First-principles data

Compound & Symmetry & System & Functional & Remark & Work function [eV] \\
\hline
Ni1 Si3 Ti1 Zr1 & Amm2 & (0 1 0) facet, thickness t = 3.7 Å & PBEsol & - & 4.26 \\
Al4 Ni3 & C2/m & (0 0 1) facet, thickness t = 9.1 Å & PBEsol & - & 4.51 \\
Bi1 Ga1 Ir1 Ni1 & Pmn2_1 & (1 0 0) facet, thickness t = 7.8 Å & PBEsol & - & 4.28 \\
In3 Y1 & - & slab model of the (111) surface, approximately 11 Å thick & HSEsol & doubtful: this k-mesh is coarse for a metal & 3.91 \\